compound & symmetry & case & theory & remark & result \\
\hline
RhPdBaGe$_2$ & F222, No. 22 & F222 configuration & MACE-MPA-0 (machine-learned potential) & - & atomic volume 22 Å3/atom \\
Mg3Zn4STe6 & R3m & - & r²SCAN & - & ΔE$_f$ -0.8 eV per atom \\
Mo$_5$CrTa$_6$ & Immm, No. 71 & - & PBEsol & - & ΔE$_f$ -0.1 eV per atom \\
Ru$_3$PtZr$_2$Si$_4$ & P-4m2, No. 115 & - & vdW-DF2 & - & density of states N(E) averaged over approximately E$_F$ ± 0.2 eV 0.669 states/eV per atom \\
PtSnSSe$_3$ & P3m1, No. 156 & - & rev-vdW-DF2 & - & atomic volume 23 Å3/atom \\
H$_2$MnO$_2$ & C2/m, No. 12 & ε$_{biax}$ = -3% in the (001) plane, all other strains zero & vdW-DF-C09 & - & net magnetization 0.0 μB/atom \\
Ga$_4$Ir$_3$Co & Im-3m, No. 229 & - & r²SCAN & - & net magnetization 0.1 μB/atom \\
Cu$_4$Ni$_3$Ru & Cmm2, No. 35 & under +3.38% shear between [010] and [100] & vdW-DF-C09 & - & density of states N(E) averaged over approximately E$_F$ ± 0.2 eV 1.226 states/eV per atom; spin polarization near E$_F$ -28.80 %; maximum spin magnetic moment on a single atom 0.326 Bohr magnetons \\
Sc4As2PSe & P4/mmm & - & PET-OMat-S (machine-learned potential) & - & Voigt–Reuss–Hill shear modulus 55.72 GPa; Young's modulus (Voigt–Reuss–Hill average) 138.0 GPa; single-crystal elastic constant C11 203.9 GPa; single-crystal elastic constant C12 30.19 GPa; single-crystal elastic constant C13 30.15 GPa; single-crystal elastic constant C33 203.2 GPa \\
Sc2Ge2O7 & P43212 & - & MACE-MPA-0 (machine-learned potential) & - & ΔE$_f$ -2.7 eV per atom \\
CBr$_3$F$_3$Ge & C2/m, No. 12 & pressurized to 1 GPa & r²SCAN+rVV10 & - & hole effective mass m$_h$* harmonically averaged over directions 1.679 m_e \\
SrCoAl2 & P21/m & - & OFR2 & doubtful: it includes the strain energy of another functional's geometry & ΔE$_f$ -0.3 eV per atom \\